Calculated properties

Crystal  Symmetry  Theory  Result
CeNiGa  Pnma  r2SCAN  theoretical band gap 0.00 eV
Mn2SCl2  P-3m1  r²SCAN+rVV10  highest magnetic moment on any atom 4.36 μB; μ$_{0M}$ 0.00 T; magnetic energy difference ΔE = E$_{other}$ − E$_{FM}$ (lowest-energy other order) -62 meV per magnetic atom
GaLiSi$_2$N$_4$(112) surface  I$\bar{4}$2m  r2SCAN  surface energy per unit area 2.45 J/m²
Sn$_2$Ir$_2$Ba(100) surface  P4/nmm  PBE  surface energy per unit area 0.79 J/m²
AcBO$_3$  P2$_1$/m  r2SCAN  formation enthalpy -3.35 eV/atom
Rh3PbGe2  P21/c  PBEsol  density 11.15 g/cc; DOS at the Fermi level 0.35 per eV per atom
WS2, doped with 10^19 cm⁻³ Ta, grown at 900 °C with anion share 0.4  -  Ours   (r²SCAN)  log₁₀ of the free-hole density n$_h$ in cm⁻³ 18.40; μ − μ$_{sat}$ -0.929 eV
AlRe$_2$WSi  I4mm  r2SCAN  formation enthalpy -0.27 eV/atom
PtZnF$_6$  R$\bar{3}$  DD-r²SCANH with spin-orbit coupling  difference between the lowest direct and fundamental band gaps (E$_{dir}$ − E$_g$) in DD-r2SCANH 0.00 eV
Mo$_2$BaAs$_2$  Cmcm  r2SCAN  V/N 21.5 Å³ per atom
ZnMg$_2$O$_3$  P$\bar{3}$m1  HSE06  bulk modulus calculated with the HSE06 hybrid functional 174 GPa; G$_{HSE06}$ 105 GPa; HSE06 Young's modulus 262 GPa
KVO3·H2O  Pnma  r2SCAN  electron self-trapping energy 1.01 eV; electron polaron level below the CBM 2.17 eV; V-centered electron polaron level depth 2.17 eV
GaN: GaN with 4 H added, structure e535f4  -  Ours   (PBEsol)  E − E$_{start}$ -1.68 eV
SnRhTb(11$\bar{2}$1) surface  P$\bar{6}$2m  RPBE  RPBE energy of CH$_4$ fragments coadsorbed on neighboring sites 0.33 eV
P in −2% strained Si(001) in the presence of Br (Δμ = 0 eV)  -  r2SCAN  clearing chemical potential -1.04 eV; surface stress (mean) 0.00437 N/m; separation from the nearest phase boundary 1 eV
Au$_2$ScY(331) surface  Fm$\bar{3}$m  r²SCAN+rVV10  surface energy per unit area 1.42 J/m²